Simulation summary

According to r2SCAN meta-GGA, Ba2YAsO6 in Fm-3m, cubic has a V/N of 13.8 Å^3/atom.

According to r²SCAN, averaged at 300 K, PbInBr3 in R3c, rhombohedral has a mean hole effective mass m_h* of 1.789 m_e.

At the r²SCAN+rVV10 level, Sc3Ta3O2Se10 in P-1 shows a ΔH_f of -1.57 eV/atom.

According to r2SCAN meta-GGA, CaCo2B2 in I4/mmm, tetragonal has a theoretical density of 4.82 g/cm3, an E_compound − E_competing phases of -15 meV per atom, a cohesion energy of 5.13 eV/atom and a density of states at the Fermi level of 0.16 per eV per atom.

At the r2SCAN meta-GGA level, RbNi3Se4 in P6/mmm, hexagonal shows a magnetic moment per atom of 0.00 μ_B/atom.

According to a calculation of effective masses (r²SCAN on HSE06's structure, without spin-orbit coupling), LiSbS2 in Cc, monoclinic has a m_h* along the lightest direction of 0.27 m_e, a m_h* along the heaviest direction of 0.57 m_e, a separation ΔE between the top valence band and the next lower band at the hole band edge of 0.75 eV, a smallest splitting between the lowest and next conduction bands near the conduction band minimum of 1.35 eV, a minimum splitting between the top two valence bands near the VBM of 0.62 eV and an average effective mass of the heavier carrier (r2SCAN) of 0.33 m_e.

According to r2SCAN meta-GGA, Cd4P2Se in P42/nmc has an electron density-of-states effective mass of 0.05 m_e, an effective electron mass m_n* in the direction of lowest mass of 0.05 m_e, a largest principal value of the conduction-band effective mass tensor of 0.06 m_e, an energy separation to the next conduction band at the CBM of 1.18 eV, a density of states effective mass of holes m_dh of 0.64 m_e and a m_h* along the lightest direction of 0.46 m_e.

At the G₀W₀@r²SCAN level, GaAlSb2 in R3m (start: r²SCAN) shows a smallest direct quasiparticle gap from G0W0 on top of r2SCAN of 1.20 eV and an energy of the minimum direct gap above E_g in r²SCAN-based G₀W₀ of 0.00 eV.

At the r²SCAN+rVV10 level, LaBi2S4Br in C2/m shows a min ω_opt(Γ) of 19 cm^-1, a highest zone-centre phonon wavenumber with the longitudinal-optical (LO) correction of 297 cm^-1 and an average polar-mode frequency ⟨ω⟩ of 27 cm^-1.

According to r2SCAN meta-GGA, lithium tetrabromoaluminate in I-4, tetragonal has a theoretical density of 3.07 g/cm3, an E_compound − E_competing phases of -46 meV per atom and a cohesion energy of 3.21 eV/atom.

At the r2SCAN meta-GGA level, LiNbRhTl in F-43m, cubic shows a theoretical density of 10.53 g/cm3, an E_compound − E_competing phases of 135 meV per atom and a cohesion energy of 4.10 eV/atom.

According to r²SCAN+rVV10, Cs2Br5Cl in P21/m has a V/N of 36.6 Å^3/atom.